First-principles data

KBa (space group Pm-3m) was studied in LDA (VWN) (remark: doubtful: it includes the strain energy of another functional's geometry), where its alloy formation energy referenced to the Im-3m phases of potassium and barium equals 169.3 meV/atom.

Within PET-MAD-S 1.6 (machine-learned potential), K3Ba (space group Fm-3m) is found to have an alloy formation energy referenced to the Im-3m phases of potassium and barium of 108.8 meV/atom.